DFT results

Ag at the Σ7 (111) twist grain boundary in fcc Cu (solute coverage 0.86 atoms/nm²) was studied in RPBE (remark: the same calculation in r2SCAN missed its lab check), where its strongest-binding-site segregation energy, relative to the most stable site in bulk Cu (negative if bound) equals -0.14 eV.